Computed values

Task: estimate the r²SCAN result for an O atom (bonded to 1 In, 1 Ga and 1 Zn; 2.76 Å from the defect) at an O vacancy holding two H (charge 0; as two H on metals; the missing O was bonded to 1 Ga and 2 Zn; nearest metals Zn at 1.7 Å, Ga at 2.2 Å, Zn at 2.6 Å, Zn at 3.3 Å and Ga at 3.7 Å) in low-density amorphous InGaZnO4 (5.53 g/cm³) (remark: such values missed their lab check; a learned potential made the glass; includes a lasting rearrangement of the glass).
Answer: ¹⁷O quadrupolar coupling constant C_Q 5.39 MHz and ηQ 0.41